Task: estimate the B2GP-PLYP-D3(BJ)//ωB97X-D3(BJ) result for the gas-phase dissociative electron attachment e⁻ + Et2O → CH3CH2OCH2 + CH3⁻ (parent molecule: diethyl ether) (remark: not checked against measurements).
Answer: thermochemical threshold energy at 0 K 3.61 eV

Q: What does ωB97M-V//ωB97X-D3(BJ) give for the GeHCl + Cl channel of gas-phase GeHCl$_2$ dissociation (remark: not checked against measurements)?
A: The bond dissociation energy at 0 K is 2.53 eV.